Calculated properties

Q: What does EAM (force field) give for TiTaFePt (space group F-43m)?
A: The shear modulus (Hill average) is 26.71 GPa, the Young's modulus (Hill average) is 76.14 GPa, the elastic constant C11 is 173.6 GPa, the elastic constant C12 is 168.3 GPa, the elastic constant C44 is 76.67 GPa and the Poisson's ratio (Hill average) is 0.425.

Q: What does PBEsol give for MnZnF4 (space group P-1) (remark: not the ground state)?
A: The shear modulus (Hill average) is 27.57 GPa, the Young's modulus (Hill average) is 75.13 GPa, the largest spin moment on one atom is 4.327 μB, the Poisson's ratio (Hill average) is 0.363, the longitudinal speed of sound in a polycrystal is 5.327 km/s and the transverse speed of sound in a polycrystal is 2.473 km/s.

Q: What does PET-OMat-S (machine-learned potential) give for FePdPt2Ni4 (space group P-4m2)?
A: The shear modulus (Hill average) is 78.53 GPa, the Young's modulus (Hill average) is 205.0 GPa, the elastic constant C11 is 234.1 GPa, the elastic constant C12 is 146.3 GPa, the elastic constant C13 is 139.4 GPa and the elastic constant C33 is 260.1 GPa.

Q: What does SevenNet-l3i5 (machine-learned potential) give for La4N2O3 (space group C2/m)?
A: The shear modulus (Hill average) is 27.57 GPa, the Young's modulus (Hill average) is 74.54 GPa, the Poisson's ratio (Hill average) is 0.352, the longitudinal speed of sound in a polycrystal is 4.459 km/s, the transverse speed of sound in a polycrystal is 2.132 km/s and the elastic Debye temperature is 266.5 K.